Computed values

Calculations on tetragonal FeRu3Ga2 in P4/mmm with DFT-r2SCAN yield a mean Bader effective charge QB of Fe of 0.58 e, a mean Bader effective charge QB of Ru of -0.55 e and a mean Bader effective charge QB of Ga of 0.53 e.

With DFT-r2SCAN, we obtain for monoclinic La3IrGa in C2/m a Fermi-level density of states g(EF) in the presence of SOC of 0.95 per eV per atom.

With DFT-r2SCAN, we obtain for monoclinic Ga5Sn2 in C2/m an electronic density of states at the Fermi level N(EF) of 0.37 per eV per atom.

Calculations on orthorhombic ScFe2In in Pmma with DFT-r2SCAN yield an electric field gradient Vzz at Sc of 2.03 ×10²¹ V/m², an asymmetry parameter of the electric field gradient at Sc of 0.90, a Sc quadrupolar coupling magnitude of 10.8 MHz, a highest ν_NQR(Sc) of 2.11 MHz, an electric field gradient Vzz at In of 6.39 ×10²¹ V/m² and an asymmetry parameter of the electric field gradient at In of 0.29.

With DFT-r2SCAN, we obtain for orthorhombic MnIrPt14 in Amm2 a Fermi-level density of states g(EF) in the presence of SOC of 1.38 per eV per atom and an atomization energy per atom with SOC of 5.18 eV/atom.

With DFT-r2SCAN, we obtain for Cu2AlSeS2 in Cc an electronic density of states at the Fermi level N(EF) of 0.55 per eV per atom.

Calculations on rhombohedral RbTl2PuI6 in R3 with DFT-HSE06 yield a calculated energy band gap of 2.52 eV.

With DFT-r2SCAN, we obtain for trigonal Nb3Fe8Ir in P3m1 a Fermi-level DOS projected onto Nb 4d orbitals (per eV per Nb atom) of 1.57, a Fermi-level DOS projected onto Fe 3d orbitals (per eV per Fe atom) of 0.75 and a Fermi-level DOS projected onto Ir 5d orbitals (per eV per Ir atom) of 0.67.

With DFT-r2SCAN, we obtain for NiPt4Ga in Cmmm a C44 of 95.1 GPa, a C55 of 127 GPa and a C66 of 71.7 GPa.

Calculations on monoclinic AgTi2S4 in C2/m with DFT-r2SCAN yield a Fermi-level DOS projected onto Ag 4d orbitals (per eV per Ag atom) of 0.073, a Fermi-level DOS projected onto Ti 3d orbitals (per eV per Ti atom) of 1.50 and a Fermi-level DOS projected onto S 3p orbitals (per eV per S atom) of 0.13.

Calculations on orthorhombic V2Co3Pt3 in Pmmm with DFT-r2SCAN yield a magnetization of 0.088 T and an electron spin polarisation at εF of -87 %.

Calculations on hexagonal La3SbN in P6_3/mmc with r2SCAN+rVV10 yield a volume of 25.7 Å^3/atom.

Calculations on In2Ti3Se6 in P-1 with DFT-r2SCAN yield a mean energy of the filled selenium 4p states measured from the Fermi level of -3.45 eV.

With DFT-r2SCAN, we obtain for tetragonal RhGa4Al in I4/mcm a mean Bader effective charge QB of Rh of -1.93 e, a mean Bader effective charge QB of Ga of 0.06 e and a mean Bader effective charge QB of Al of 1.70 e.

With r2SCAN + SOC, we obtain for orthorhombic Sr3Sn2S7 in Pbam a valence-band spin splitting of 0.00 meV, a valence-band spin-splitting constant of 0.00 eV Å, a CB spin splitting of 0.00 meV and a spin-splitting coefficient α for conduction electrons of 0.00 eV Å.

With DFT-r2SCAN, we obtain for tetragonal VCo9Al2 in P4/mmm a 3d-projected electron count per V site in the occupied bands of 3.9, a mean energy of the filled vanadium 3d states measured from the Fermi level of -2.87 eV, a 3d-projected electron count per Co site in the occupied bands of 7.8, a mean energy of the filled cobalt 3d states measured from the Fermi level of -2.77 eV, a 3p-projected electron count per Al site in the occupied bands of 2.6 and a mean energy of the filled aluminum 3p states measured from the Fermi level of -4.45 eV.

With DFT-r2SCAN, we obtain for DyHg3 in P63/mmc an ε2^inter(0.5 eV) of 105, an ε2^inter(0.75 eV) of 63, an ε2^inter(1 eV) of 49, an ε2^inter(1.25 eV) of 34, an ε2^inter(1.5 eV) of 26 and an ε2^inter(2 eV) of 13.

Calculations on monoclinic LaInO3 in P2_1/m with r2SCAN + SOC yield a valence-band spin splitting of 0.00 meV, a valence-band spin-splitting constant of 0.00 eV Å, a CB spin splitting of 0.00 meV and a spin-splitting coefficient α for conduction electrons of 0.00 eV Å.

Calculations on Dy2Te4SO14 in P-1 with DFT-r2SCAN yield a C44 of 32.7 GPa, a C55 of 23.5 GPa, a C66 of 20.8 GPa, a C14 of 0.5 GPa, a C15 of 4.0 GPa and a C16 of 3.3 GPa.

With DFT-r2SCAN, we obtain for tetragonal HfTiSnO6 in P4_2nm an E_form of -2.95 eV/atom.

Calculations on tetragonal Mg4CuAg3 in P4/mmm with DFT-r2SCAN yield an ε2^inter(0.5 eV) of 19, an ε2^inter(0.75 eV) of 22, an ε2^inter(1 eV) of 8.9, an ε2^inter(1.25 eV) of 8.7, an ε2^inter(1.5 eV) of 10 and an ε2^inter(2 eV) of 21.

Calculations on Nb3Fe5B2 in P4/mbm with DFT-r2SCAN yield a 4d-projected electron count per Nb site in the occupied bands of 4.2, a mean energy of the filled niobium 4d states measured from the Fermi level of -2.88 eV, a 3d-projected electron count per Fe site in the occupied bands of 6.8, a mean energy of the filled iron 3d states measured from the Fermi level of -2.24 eV, a 2p-projected electron count per B site in the occupied bands of 2.7 and a mean energy of the filled boron 2p states measured from the Fermi level of -4.21 eV.

Calculations on monoclinic La2MgPt2Zn3 in Cm with DFT-r2SCAN yield an ε2^inter(3 eV) of 12 and an ε2^inter(5 eV) of 6.3.

Calculations on hexagonal Nb4ZnC2S in P-6m2 with DFT-r2SCAN yield a R(450 nm) of 51 %, a R(550 nm) of 48 %, a R(633 nm) of 55 % and a R(650 nm) of 58 %.